amorphous Ta41Si36Y13Ti10 oxynitride with 31% N
functional: a learned potential
density: 5.466 g/cm³
number density: 72.712 atoms/nm³
mean coordination of the cations: 5.020